Calculations on Y2Pt4InAl (space group P-3m1) with r²SCAN yield an optical reflectivity R at 450 nm of 45 %, an optical reflectivity R at 550 nm of 49 %, an optical reflectivity R at 633 nm of 56 % and an optical reflectivity R at 650 nm of 56 %.

With r²SCAN, we obtain for trigonal CaBe2As2 (space group P-3m1, no. 164) a m_e* in the ab plane of 0.29 m0 and an electron m* (∥ c) of 6.1 m0.